Calculated properties

Tl3PS3 in R3m; r²SCAN+rVV10; density 6.86 g/cm³; energy above competing phases 44 meV/atom; cohesive energy 3.25 eV/atom